First-principles data

Calculations on Y on Al's site next to Y on Al's site in alpha-Al2O3 [R-3c] (charge +2, spin 1, about C1 symmetry, nucleus: O with 4 Al at 1.88 to 2.02 Å, 2.46 Å from the atom with the most spin) with r2SCAN on HSE06 geometries (remark: in a test radical the isotropic part was over 25% off the all-electron value) yield an isotropic hyperfine interaction with the oxygen-17 nucleus of -9.74 MHz and an electron–nuclear dipolar coupling constant T for ¹⁷O (A∥ = A_iso + 2T) of -10.8 MHz.
Calculations on the S_O–Ti_Hf complex in monoclinic hafnium oxide (charge +1, spin 1/2, on the O site with 3 Hf at a mean 2.08 Å, about C1 symmetry, nucleus: O with 4 Hf at 2.15 to 2.26 Å, 2.89 Å from the atom with the most spin) with r2SCAN on HSE06 geometries (remark: this charge is never the stable one; in a test radical the isotropic part was over 25% off the all-electron value) yield an isotropic hyperfine interaction with the oxygen-17 nucleus of -14.1 MHz and an electron–nuclear dipolar coupling constant T for ¹⁷O (A∥ = A_iso + 2T) of -6.41 MHz.